* one Mo adatom on freestanding perfect 1H-WSe<sub>2</sub> monolayer with the in-plane lattice expanded by 4% biaxially, where the atom settles on the sheet: r2SCAN+rVV10 (remark: the spin state depends on the k-mesh) Mo magnetic moment (Hirshfeld) 3.86 μ_B, total spin moment M<sub>tot</sub> 4 μ_B